Simulation summary

formula; case; theory; remark; result
the reaction cyclo[C(CH2CH3)CH2CH2CHCH]* → EtCpH* + H* on Rh(100); EtCpH: 1-ethylcyclopentadiene; optB88-vdW//rev-vdW-DF2; the same calculation in rev-vdW-DF2 missed its lab check; activation barrier from the adsorbed reactant 0.27 eV
CH₃CH₂I* → CH₃CHI* + H*, Ir(111), 2.5 Me-amd nm⁻² precoverage; 1.61 nm² cell, Me-amd: N,N'-dimethylacetamidinate; optB88-vdW//rev-vdW-DF2; the same calculation in rev-vdW-DF2 missed its lab check on clean surfaces' barriers; "activation barrier from the adsorbed reactant 1.11 eV; reverse activation barrier from the separately adsorbed products 1.38 eV"